## Ba2FeO2F2 in #139, on the lattice of Sr2FeO2F2
PBEsol+DMFT results
maximum dynamically screened moment of a d shell in the paramagnetic state: 3.788 μB
largest instantaneous d-shell magnetic moment: 3.819 μB

## CsRb2AsF6 in #146, on the lattice of CsRb2SbF6
SevenNet-0 (machine-learned potential) results
lowest optical-branch frequency at the BZ center (negative for an imaginary mode): 46.24 cm⁻¹

## K2TlVSe4 in I-42m, at 1 GPa
GGA-PBEsol results
remark: doubtful
static k value: 14

## Li3Ti3Ir3SnSi2 in #44, +2.25% biaxial strain in the (100) plane, other dimensions held
DSH results
calculated band-gap energy: 1.7 eV

## Sb4AlNAs4 in I-4, -1% uniaxial strain along [110]
GGA-PBEsol results
cell volume per atom: 24 Å³ per atom

## BaCa2F6 in Immm
GGA-PBEsol results
lowest optical-branch frequency at the BZ center (negative for an imaginary mode): 108.7 cm⁻¹
direction-averaged optical dielectric constant: 2.381
long-wavelength index of refraction (isotropic average): 1.543

## NaCeSe2 in #166
MACE-MPA-0 (machine-learned potential) results
remark: without LO-TO splitting
maximum zone-center phonon frequency (no LO-TO splitting): 162 cm⁻¹

## RuBiSe in #14
PET-OMAD-S (machine-learned potential) results
ΔEf: -0.3 eV/atom

## CaAg2GaGe in I4mm
MACE-MPA-0 (machine-learned potential) results
lowest optical-branch frequency at the BZ center (negative for an imaginary mode): 56.94 cm⁻¹

## In2AlPSb2 in Cm, at 1 GPa
PET-OMat-S (machine-learned potential) results
remark: without LO-TO splitting
maximum zone-center phonon frequency (no LO-TO splitting): 403 cm⁻¹

## ordered In0.5Ga0.5I3 in #5
mTASK results
directional harmonic mean hole mass ⟨1/mh*⟩⁻¹: 1.204 m_0

## ScPt6In in P4/mmm
GGA-PBEsol results
electronic density of states near the Fermi level (within about 0.2 eV): 0.658 states/eV per atom
Voigt–Reuss–Hill shear modulus: 87.89 GPa
VRH Young's modulus: 233.6 GPa
stiffness matrix element C11: 315.2 GPa
stiffness matrix element C12: 184.5 GPa
stiffness matrix element C13: 185.4 GPa

## K2SnH6 in #164
GGA-PBEsol results
ΔEf: 0.0 eV/atom

## PbSiS4 in #82
GGA-PBEsol results
remark: without LO-TO splitting
maximum zone-center phonon frequency (no LO-TO splitting): 527 cm⁻¹

## LaRh2Zn3 in #191, +2% uniaxial strain along [1-100]
r²SCAN results
remark: without LO-TO splitting
maximum zone-center phonon frequency (no LO-TO splitting): 241 cm⁻¹

## MgZn2In2O6 in R3m
GGA-PBEsol results
remark: without LO-TO splitting
maximum zone-center phonon frequency (no LO-TO splitting): 688 cm⁻¹